First-principles data

1. Cs2AlCl5 (No. 107): DFT (PBEsol) compression modulus 11 GPa
2. Mg3AlB8 (No. 191): MACE-MPA-0 (machine-learned potential) compression modulus 185 GPa
3. CrCo8 (No. 139): DFT (PBEsol) (remark: doubtful) compression modulus 229 GPa
4. Nb2IrCo3 (No. 166): DFT (PBEsol) compression modulus 274 GPa